First-principles data

Formula, Case, Functional, Remark, Result
(1̄11)-oriented monoclinic HfO₂ after surface hydroxylation (2.3 × 10¹⁴ terminal and 2.3 × 10¹⁴ bridging OH groups/cm²), "surface Hf atom (bonded to 6 O, and to I of the adsorbate; 1.6 Å below the adsorbate-free surface's top heavy atom) beside intact adsorbed EtI, areal coverage of 0.76 per square nanometer", PBEsol ΔSCF on r²SCAN+rVV10 geometries, "its lab check passed, but had no case like this; less sure for a transition metal in a compound", Hf 4f7/2 binding energy shift relative to the substrate peak 0.20 eV
(101) face of alpha-cristobalite SiO₂ carrying 4.9 hydroxyls per square nanometre as single silanols, "Hf atom (in C6H16HfN2; bonded to 2 N, and to 2 O of the surface) of the adsorbed product of the step O-Hf(NEtMe)3* + H → O-Hf(NEtMe)2* + HNEtMe (earlier: Hf(NEtMe)4 binds at O-H and loses NEtMe as HNEtMe), areal coverage of 0.61 per square nanometer", r²SCAN ΔSCF on r²SCAN+rVV10 geometries, not checked against measurements; the product may have lower forms; about the mean of a spin-split line; less sure for a transition metal in a compound, ΔBE(Hf 4f7/2) vs. Hf bonded to 4 N in Hf(NEtMe)4(g) 0.67 eV; initial-state part of the Hf 4f7/2 shift (relative to Hf bonded to 4 N in gaseous Hf(NEtMe)4) 1.17 eV; final-state (screening) part of the Hf 4f7/2 shift (relative to Hf bonded to 4 N in gaseous Hf(NEtMe)4) -0.50 eV